Simulation summary

Formula & Symmetry & System & Method & Result \\
\hline
orthorhombic TiV$_{2}$NbO$_{8}$ & Cmmm & biaxially strained by -1.2% in the (100) plane & DFT (PBEsol) & atomic volume 10.2 Å3/atom \\
HfMoN2 & P-6m2 & - & DFT (PBEsol) & formation energy -1.13 eV per atom \\